At the r2SCAN level, a single interstitial Ir atom in a-SrTiO$_{3}$ (charge -1, Fermi level at the gap centre, ⟨lowest-energy site⟩ averaged over the simulation cells) (remark: not checked against measurements; a learned potential made the glass) shows an E$_{sol}$ (ref. bulk Ir) of 3.69 eV and an E$_{sol}$ vs. isolated Ir atom of -3.41 eV. At the HSE06 on r²SCAN geometries level, an extra Ti atom in hydrogenated amorphous silicon nitride (SiN:H) with 20% H (charge +2, Fermi level at mid-gap, mean over cells' lowest sites) (remark: not checked against measurements; the glass is a bond-switching model) shows an E$_{sol}$ vs. isolated Ti atom of -3.78 eV.